Calculated properties

Al substituting for Au in Nb3AuN [R-3m] (1 in 7) was studied in r2SCAN+SOC, where its ΔE_sub equals 0.11 eV. Within PBEsol, a Ga_{Zn} center in La3Pd4Zn4 [C2/m] (site fraction 1/12) is found to have a ΔE_sub of -0.48 eV. Within LDA, a Si_{P} center in InGa2AlP4 [I-4] (site fraction 1/16) (remark: doubtful: it includes the strain energy of another functional's geometry) is found to have a ΔE_sub of 1.88 eV. A Ga_{Hg} center (site 3 of 4) in MgHg4Te5 [Cm] (site fraction 1/12) was studied in PET-OMat-S (machine-learned potential), where its ΔE_sub equals -0.24 eV. A B_{C} center (site 5 of 6) in HfTaNbC3 [P3m1] (site fraction 1/24) was studied in HSE06 (remark: doubtful: this method may have relaxed the cell to another structure than the given one), where its ΔE_sub equals 0.11 eV. Within HSE06, a Ni_{Ir} center in Ti5TaIr2 [P-4m2] (site fraction 1/8) is found to have a ΔE_sub of 2.12 eV. A Ni_{Cr} center in Cr2Rh [Fd-3m] (site fraction 1/16) was studied in r2SCAN+rVV10, where its ΔE_sub equals 0.22 eV. Within r²SCAN, a Ge_{As} center (site 1 of 2) in Y8SiAs4S3 [R-3m] (site fraction 1/8) is found to have a ΔE_sub of 1.52 eV. A Mg_{Tl} center (site 1 of 2) in RbScTl2I6 [R3] (site fraction 1/6) was studied in PET-OMat-S (machine-learned potential), where its ΔE_sub equals 0.11 eV. Fe substituting for Zn (site 3 of 4) in Zn6SSe5 [Pmm2] (1 in 24) was studied in PBEsol, where its ΔE_sub equals 1.74 eV. Within PBEsol, O substituting for F (1-fold site) in CsSbF4 [C2] (1 in 16) is found to have a ΔE_sub of 2.47 eV. A K_{Sr} center in distrontium stannate (Sr2SnO4) [P42/ncm] (site fraction 1/8) was studied in GAM (remark: doubtful: it includes the strain energy of another functional's geometry), where its ΔE_sub equals 3.86 eV. Within PBEsol+D3(BJ), a Sn_{In} center in InAlBi2 [I-42d] (site fraction 1/8) (remark: doubtful: it includes the strain energy of another functional's geometry) is found to have a ΔE_sub of 0.35 eV. W substituting for Ta in TiTa2B4 [Immm] (1 in 10) was studied in AM05 (remark: doubtful: it includes the strain energy of another functional's geometry), where its ΔE_sub equals 0.76 eV. A Ge_{Al} center (3-fold site) in Ba3Al5 [P63/mmc] (site fraction 1/20) was studied in r2SCAN+SOC, where its ΔE_sub equals -0.84 eV. Within r2SCAN+SOC, Sn substituting for Ge (site 2 of 2) in Ag4CdGe2S7 [Cc] (1 in 4) (remark: doubtful: it includes the strain energy of another functional's geometry) is found to have a ΔE_sub of -0.11 eV. A Li_{Ga} center in Mg6ZnGa [I4/mmm] (site fraction 1/5) was studied in rVV10 (remark: doubtful: it includes the strain energy of another functional's geometry), where its ΔE_sub equals -0.01 eV. Within r²SCAN, a H_{O} center (6-fold site) in SrCu2O3 [Cmmm] (site fraction 1/18) is found to have a ΔE_sub of 2.87 eV. Within r²SCAN, an Au_{Cu} center (next to 2 Cu and 10 Pd) in Pd5Cu3 [Cmmm] (site fraction 1/12) is found to have a ΔE_sub of 0.10 eV. Within AM05, a Ga_{Pt} center in L12 PtNi3 [Pm-3m] (site fraction 1/8) (remark: doubtful: it includes the strain energy of another functional's geometry) is found to have a ΔE_sub of -0.92 eV. Within r²SCAN, a S_{P} center in BaPdP [P213] (site fraction 1/16) is found to have a ΔE_sub of -0.65 eV. A W_{Zr} center in C15 ZrCr2 (site fraction 1/8) was studied in PBEsol, where its ΔE_sub equals 0.28 eV. Ag substituting for Mg in Mg2Sc2Au3Zn [P-4m2] (1 in 8) was studied in SevenNet-l3i5 (machine-learned potential), where its ΔE_sub equals 0.50 eV. A Na_{Rh} center in Ti2Rh [I4/mmm] (site fraction 1/9) was studied in PBEsol, where its ΔE_sub equals 4.25 eV.